{"formula": "Al3BN2P2", "sg": "No. 115", "case": "+1.6% uniaxial strain along [001]", "xc": "DFT (PBEsol)", "G_H [GPa]": 93.22, "E_Hill [GPa]": 231.3, "c11 [GPa]": 301.9, "c12 [GPa]": 39.70, "c13 [GPa]": 109.0, "c33 [GPa]": 220.6}
{"formula": "TaAl", "sg": "No. 123", "xc": "optB88-vdW", "formation energy [eV/atom]": -0.23, "expt.": "TaAl (phase not stated): formation enthalpy = -19.2 kcal/mol (298 K)"}